1. Ag4Ba2Ge3Sn (space group #115): r²SCAN+SOC electronic DOS in a window of about ±0.4 eV centered on the Fermi energy 0.481 states/eV per atom
2. Au10HfTiZn8 (space group #139): r²SCAN (remark: doubtful: two programs disagree under PBEsol) largest local magnetic moment (spin contribution) 1.000 μ_B
3. Lu3Ni2Ru4Y3 (space group #139): LDA electronic DOS in a window of about ±0.4 eV centered on the Fermi energy 0.583 states/eV per atom
4. Fe4Mn3 (space group #12), (110)-oriented surface, slab thickness = 11.4 Å: GGA-PBEsol (remark: doubtful) electronic DOS in a window of about ±0.2 eV centered on the Fermi energy 1.358 states/eV per atom, DOS spin polarization near EF 21.63 %, largest local magnetic moment (spin contribution) 2.381 μ_B